Computed values

* ZrO<sub>2</sub> in the polar orthorhombic Pca2_1 structure with Al replacing 3.12% and Ga replacing 3.12% of the cations, charge-balanced by vacancies on 1.56% of the O sites, zero stress, one Zr<sub>30</sub>AlGaO<sub>63</sub> special quasirandom structure (SQS): HSE06 hybrid DFT (remark: not checked against measurements) calculated bandgap energy (counting any defect levels) 5.18 eV
* rock salt ZnO with Na on 4.17% of the cation sites and Sc on 4.17% of the cation sites, stress-free, one quasi-random Zn44Na2Sc2O48 cell: HSE06 on r2SCAN+rVV10 geometries (remark: this method missed its lab check) calculated bandgap energy (counting any defect levels) 2.93 eV
* TiO<sub>2</sub> in the rutile structure, (100) film at +2% biaxial strain, space group Pnn2: HSE06 on r2SCAN+rVV10 geometries (remark: not checked against measurements) calculated bandgap energy 3.43 eV
* gadolinium-doped tetragonal HfO<sub>2</sub> (space group P42/nmc) with Gd on 6.25% of its cation sites and compensating vacancies on 1.56% of its O sites, zero stress, one Hf<sub>30</sub>Gd<sub>2</sub>O<sub>63</sub> special quasirandom structure (SQS): r2SCAN+rVV10 (remark: not checked against measurements; 4f levels left out) calculated bandgap energy (counting any defect levels) 4.98 eV
* polar orthorhombic (Pca21) Hf0.5Zr0.5O2 with S on 3.12% of the anion sites, zero stress, one Hf<sub>16</sub>Zr<sub>16</sub>O<sub>62</sub>S<sub>2</sub> special quasirandom structure (SQS): r2SCAN+rVV10 (remark: not checked against measurements) calculated bandgap energy (counting any defect levels) 3.09 eV
* lanthanum-doped tetragonal ZrO<sub>2</sub> (space group P42/nmc) with La on 6.25% of its cation sites and compensating vacancies on 1.56% of its O sites, coherent with the (111) plane of the polar phase at -2% biaxial strain, in its own most stable orientation, one SQS supercell (Zr<sub>30</sub>La<sub>2</sub>O<sub>63</sub>): r2SCAN+rVV10 (remark: not checked against measurements) calculated bandgap energy (counting any defect levels) 4.39 eV
* single-layer In<sub>2</sub>S<sub>3</sub> with an α-In<sub>2</sub>Se<sub>3</sub>-type structure, subjected to +2% biaxial strain, after structural optimization of a polar input geometry, tetracoordinate metal beneath hexacoordinate metal: DFT-LDA (remark: not checked against measurements) calculated bandgap energy 1.05 eV
* anatase-type TiO<sub>2</sub> with Zr occupying 1 of the Ti sites in 8 formula units, (001) epilayer with -2% biaxial strain, sp. gr. P1: HSE06 on r2SCAN+rVV10 geometries (remark: not checked against measurements) calculated bandgap energy 3.93 eV
* perovskite BaTiO3, (111) film at 0% biaxial strain, space group Cm: HSE06 on r2SCAN+rVV10 geometries (remark: not checked against measurements; functionals give different space groups) calculated bandgap energy 3.83 eV
* antipolar o-ZrO<sub>2</sub> (Pbca) with 6.25% Al cation substitution compensated by 1.56% vacancies on the O sublattice, coherent with the (111) plane of the polar phase at 0% biaxial strain, in its own most stable orientation, one SQS supercell (Zr<sub>30</sub>Al<sub>2</sub>O<sub>63</sub>): HSE06 on r2SCAN+rVV10 geometries (remark: not checked against measurements) calculated bandgap energy (counting any defect levels) 5.26 eV
* nickel-doped tetragonal ZrO<sub>2</sub> (space group P42/nmc) with Ni on 6.25% of its cation sites and compensating vacancies on 3.12% of its O sites, zero stress, one Zr<sub>30</sub>Ni<sub>2</sub>O<sub>62</sub> special quasirandom structure (SQS): HSE06 hybrid DFT (remark: not checked against measurements; the tetragonal cell is distorted, and is tetragonal only on average) calculated bandgap energy (counting any defect levels) 4.87 eV
* antipolar o-Hf<sub>0.5</sub>Zr<sub>0.5</sub>O<sub>2</sub> (Pbca) with Si substituted at 6.25% of the cation sites, coherent with the (111) plane of the polar phase at 0% biaxial strain, in its own most stable orientation, one SQS supercell (Hf<sub>15</sub>Zr<sub>15</sub>Si<sub>2</sub>O<sub>64</sub>): HSE06 on r2SCAN+rVV10 geometries (remark: not checked against measurements) calculated bandgap energy (counting any defect levels) 5.27 eV
* barium-doped tetragonal ZrO<sub>2</sub> (space group P42/nmc) with Ba on 6.25% of its cation sites and compensating vacancies on 3.12% of its O sites, coherent with the (111) plane of the polar phase at -2% biaxial strain, in its own most stable orientation, one SQS supercell (Zr<sub>30</sub>Ba<sub>2</sub>O<sub>62</sub>): r2SCAN meta-GGA (remark: not checked against measurements; the tetragonal cell is distorted, and is tetragonal only on average) calculated bandgap energy (counting any defect levels) 4.22 eV
* anatase-type TiO<sub>2</sub> with Si occupying 4 of the Ti sites in 8 formula units, one SQS supercell relaxed to zero stress, P2221 symmetry: DD-PBE0 on r2SCAN+rVV10 geometries (remark: not checked against measurements) calculated bandgap energy 3.70 eV
* lutetium and niobium co-doped ZrO<sub>2</sub>, antipolar orthorhombic phase (Pbca), at 3.12% and 3.12% of cation sites, respectively, zero stress, one Zr<sub>30</sub>LuNbO<sub>64</sub> special quasirandom structure (SQS): HSE06 on r2SCAN+rVV10 geometries (remark: not checked against measurements) calculated bandgap energy (counting any defect levels) 4.73 eV
* AlN in the flat-layer P6_3/mmc-type hexagonal structure (planarity imposed), 16.7% of cation sites occupied by B, on a wurtzite-phase (0001) template at -1% epitaxial strain, single quasirandom Al<sub>40</sub>B<sub>8</sub>N<sub>48</sub> supercell: HSE06 on r2SCAN+rVV10 geometries (remark: this method missed its lab check) calculated bandgap energy (counting any defect levels) 4.47 eV
* tetragonal (P42/nmc) HfO2 with Al on 12.5% of the cation sites and compensating vacancies on 3.12% of the O sites, with the dopants filling adjacent cation planes in turn, normal to the polar phase's a axis, variable-cell relaxation to zero stress, Hf<sub>28</sub>Al<sub>4</sub>O<sub>62</sub> supercell: DFT (PBEsol) (remark: not checked against measurements; the tetragonal cell is distorted, and is tetragonal only on average) calculated bandgap energy (counting any defect levels) 4.36 eV
* Sc-doped wurtzite AlN with Sc on 50% of cation sites, ε = -2% (biaxial), (0001) film, Al<sub>24</sub>Sc<sub>24</sub>N<sub>48</sub> SQS supercell, collective wurtzite-to-wurtzite inversion via the layered-hexagonal geometry: HSE06 on r2SCAN+rVV10 geometries calculated bandgap energy (at the transition state) 2.00 eV
* Yb-doped wurtzite GaN with Yb on 4.17% of cation sites, fully relaxed, one Ga<sub>46</sub>Yb<sub>2</sub>N<sub>48</sub> SQS, lowest unconstrained polarization switching pathway found for 48 f.u.: HSE06 on r2SCAN+rVV10 geometries (remark: 4f levels left out) calculated bandgap energy (at the transition state) 3.03 eV
* 180° DW on (11-20) in wurtzite-type CuBr, armchair inversion domain boundary, -3% biaxial strain perpendicular to the c axis: HSE06 on r2SCAN+rVV10 geometries (remark: not checked against measurements; small changes of the gap are unreliable) calculated bandgap energy (of a single domain, on the supercell's k-mesh) 2.21 eV, calculated bandgap energy (with the walls, on the supercell's k-mesh) 2.20 eV, valence band maximum referenced to the monodomain VBM -0.05 eV, conduction band edge energy referenced to the single-domain conduction band edge -0.06 eV
* layered hexagonal (held flat) GaN with Zn on 16.7% of the cation sites and Zr on 16.7% of the cation sites, stress-free, one quasi-random Ga32Zn8Zr8N48 cell: HSE06 on r2SCAN+rVV10 geometries (remark: this method missed its lab check) calculated bandgap energy (counting any defect levels) 2.30 eV
* antipolar orthorhombic (Pbca) ZrO<sub>2</sub> where Si occupies 3.12% of the cation sites and uncompensated vacancies occupy 3.12% of the O sites, zero stress, one Zr<sub>31</sub>SiO<sub>62</sub> special quasirandom structure (SQS): HSE06 on r2SCAN+rVV10 geometries (remark: not checked against measurements) calculated bandgap energy (counting any defect levels) 1.94 eV
* monoclinic (P21/c) Hf0.5Zr0.5O2 with Ca on 6.25% of the cation sites and compensating vacancies on 3.12% of the O sites, clamped to the polar phase's (111) plane at 0% biaxial strain, in its own lowest orientation, one quasi-random Hf15Zr15Ca2O62 cell: HSE06 on r2SCAN+rVV10 geometries (remark: not checked against measurements; the monoclinic phase is strongly distorted) calculated bandgap energy (counting any defect levels) 5.25 eV
* strontium-substituted HfO<sub>2</sub> in the ferroelectric o-phase (Pca21) with a cation doping level of 6.25%, a compensating vacancy concentration of 3.12% of O sites and sequential dopant filling of adjacent (001) cation layers, variable-cell relaxation to zero stress, Hf<sub>30</sub>Sr<sub>2</sub>O<sub>62</sub> supercell: DFT-LDA (remark: not checked against measurements) calculated bandgap energy (counting any defect levels) 3.82 eV
* tetragonal (P42/nmc) HfO2 with Sc on 12.5% of the cation sites and F on 6.25% of the anion sites, stress-free, one quasi-random Hf28Sc4O60F4 cell: r2SCAN+rVV10 (remark: not checked against measurements; the tetragonal cell is distorted, and is tetragonal only on average) calculated bandgap energy (counting any defect levels) 4.92 eV
* Hf<sub>0.5</sub>Zr<sub>0.5</sub>O<sub>2</sub> in the polar orthorhombic Pca2_1 structure with Gd replacing 3.12% and Sc replacing 3.12% of the cations, charge-balanced by vacancies on 1.56% of the O sites, fully relaxed, one Hf<sub>15</sub>Zr<sub>15</sub>GdScO<sub>63</sub> SQS, lowest unconstrained polarization switching pathway found for 32 f.u.: HSE06 on r2SCAN+rVV10 geometries (remark: 4f levels left out) calculated bandgap energy (at the transition state) 5.39 eV
* La/Nb co-substituted Pca2₁ HfO<sub>2</sub> (La on 6.25% of cation sites, Nb on 6.25% of cation sites), (001)-oriented film at 0% biaxial strain, single Hf<sub>28</sub>La<sub>2</sub>Nb<sub>2</sub>O<sub>64</sub> special quasirandom structure: HSE06 on r2SCAN+rVV10 geometries (remark: not checked against measurements) calculated bandgap energy (counting any defect levels) 4.59 eV
* aluminum and scandium co-doped monoclinic HfO<sub>2</sub> (P21/c) on 3.12% and 3.12% of cation sites respectively, with 1.56% of O sites vacant for charge compensation, zero stress, one Hf<sub>30</sub>AlScO<sub>63</sub> special quasirandom structure (SQS): r2SCAN meta-GGA (remark: not checked against measurements) calculated bandgap energy (counting any defect levels) 4.35 eV
* anatase TiO2, (001) film strained 50% of the way to the lattice of SrRuO3, space group I41/amd: DD-PBE0 on r2SCAN+rVV10 geometries (remark: not checked against measurements) calculated bandgap energy 3.31 eV
* TiO<sub>2</sub> (α-PbO<sub>2</sub> prototype, 16 f.u.) with 1 Be-for-Ti and 2 Ta-for-Ti substitutions, stress-free P1 structure, lowest-energy arrangement identified: HSE06 on r2SCAN+rVV10 geometries (remark: not checked against measurements; the α-PbO2-type cell is partly reconstructed; the α-PbO2-type cell's phonons weren't tested) calculated bandgap energy 4.34 eV
* zinc blende Al0.67Sc0.33N with Mg on 2.08% of the cation sites and Hf on 2.08% of the cation sites, stress-free, one quasi-random Al30Sc16HfMgN48 cell: HSE06 on r2SCAN+rVV10 geometries (remark: this method missed its lab check) calculated bandgap energy (counting any defect levels) 3.74 eV
* rock-salt Zn<sub>0.67</sub>Mg<sub>0.33</sub>O with 4.17% of the cations replaced by Na and 2.08% of the O atoms removed for charge neutrality, zero stress, one Zn<sub>30</sub>Mg<sub>16</sub>Na<sub>2</sub>O<sub>47</sub> special quasirandom structure (SQS): DFT-LDA (remark: the same calculation in HSE06 missed its lab check) calculated bandgap energy (counting any defect levels) 1.41 eV